First-principles data

Compound & Symmetry & System & Theory & Result \\
\hline
D019 MoCo3 & P63/mmc & -0.5% biaxial strain in the (0001) plane & DFT (LDA) & density of states within about 0.2 eV of the Fermi level 1.066 states/eV per atom; largest spin moment on one atom 0.000 μB \\
tetragonal Al2CSc4SiZr2 & No. 139 & -3.6% uniaxial deformation along [100], cell otherwise fixed & DFT-r2SCAN & density of states within about 0.2 eV of the Fermi level 0.440 states/eV per atom; energy relative to the unstrained cell 14.90 meV/atom; uniaxial stress, positive in tension -6.498 GPa \\